An As–N defect pair (As_N–N_i) in wurtzite GaN (net spin 1 μB at charge +2 and 0 μB at charge +1) was studied in r²SCAN + one-dimensional multiphonon theory with HSE06 coupling (remark: it has rearranged away from the named sites; one charge is never the lowest (negative U); the pair isn't bound at some charges; such values missed their lab check badly, and real capture can be far faster), where its direct multiphonon capture cross-section at 300 K (hole capture at charge +1) equals 3.9e-18 cm².
Within harmonic transition-state theory on RPBE//rev-vdW-DF2, cyclo[CH2CH2CHCHCH2CHCHCH](ads) + O(ads) → cyclo[CCHCH2CH2CHCHCH2CH](ads) + OH(ads) on Pt(111) is found to have a log10 of the forward rate constant in s⁻¹ (200 °C, per site at unit coverages) of -2.7, a log10 of the forward rate constant in s⁻¹ (300 °C, per site at unit coverages) of 0.1, a log10 of the forward rate constant in s⁻¹ (400 °C, per site at unit coverages) of 2.1 and a log10 of the backward rate constant in s⁻¹ (300 °C, per site at unit coverages) of -0.1.